Calculated properties

compound; symmetry; case; functional; remark; highest zone-center phonon frequency [cm⁻¹]
ordered In0.75Ga0.25Se; R3m, no. 160; +0.8% [11-20] uniaxial strain; r2SCAN+D3(BJ); without LO-TO splitting; 261
HfHgF6; R-3, no. 148; -; DFT-PBEsol; without LO-TO splitting; 627